First-principles data

Calculations on the point defect O_S in cubic HfS₂ in #227 (in the growth that favours it most) with r²SCAN with HSE06 band edges yield a formation energy for E_F in the middle of the band gap of 0.60 eV.
With r²SCAN+rVV10 with HSE06 band edges, we obtain for Na on Tm's site in Na3Tm2InSe6 in C2/m (in the growth that favours it most) a formation energy for E_F in the middle of the band gap of 0.20 eV.
Calculations on the point defect P_Si in beta-MoSi₂ in #180 (in the growth that favours it most) with r²SCAN with HSE06 band edges yield a formation energy for E_F in the middle of the band gap of 1.15 eV.
With r²SCAN with HSE06 band edges, we obtain for Zr on Sc's site in ScInO3 in R-3 (in the growth that favours it most) (remark: further charges may be stable) a formation energy for E_F in the middle of the band gap of -0.75 eV.
With r²SCAN with HSE06 band edges, we obtain for the point defect Si_Ge in cubic RhNbGe in #216 (in the growth that favours it most) a formation energy for E_F in the middle of the band gap of 0.67 eV.
With r²SCAN with HSE06 band edges, we obtain for the point defect Inᵢ in monoclinic AgInS₂O₈ in #12 (in the growth that favours it most) (remark: further charges may be stable) a formation energy for E_F in the middle of the band gap of 4.99 eV.
Calculations on interstitial Cu in CuBSe2 in Pna21 (in the growth that favours it most) with r²SCAN with HSE06 band edges (remark: further charges may be stable) yield a formation energy for E_F in the middle of the band gap of 2.56 eV.
Calculations on Ti-site vanadium in tetragonal Sn₂TiO₄ in #135 (in the growth that favours it most) with r²SCAN with HSE06 band edges yield a formation energy for E_F in the middle of the band gap of 0.10 eV.